a-In–Ga–Zn–O with cation ratio In:Ga:Zn = 1:1:4, O atom (neighbours Zn at 1.93 Å (which has 4 O), Zn at 1.97 Å (4 O), In at 2.04 Å (5 O); 2.77 Å from the defect) at interstitial H (charge -1; as H on metal; nearest metals Zn at 1.6 Å, Zn at 2.0 Å, Zn at 2.5 Å, Zn at 2.7 Å and Zn at 3.1 Å) | r²SCAN ΔSCF (remark: not checked against measurements; a learned potential made the glass; usually not the lowest form at this charge; without the cell's charged background, about 0.2 eV higher per unit of positive charge) | ΔBE(O 1s) relative to the O mean in the defect-free film: -0.78 eV
otherwise clean (2×1)-Si(001) with a lone Ge atom right below the active site, reaction BH2* → BH* + H* (decomposition of an adsorbed fragment; the group's H moves to a surface Si atom that is three or more bonds from its site, and its B atom bonds to a surface Si atom that is two bonds from its site) at the two atoms of one dimer (Si-BH2 and Si-H), 2.36 nm² surface cell | r²SCAN+rVV10 (remark: this method missed its lab check on barriers; a spin crossing wasn't calculated; a structure isn't fully relaxed; the path was followed in a higher electronic state; the surface rearranged as it relaxed) | forward activation energy: 1.97 eV | ΔE‡_rev: 2.59 eV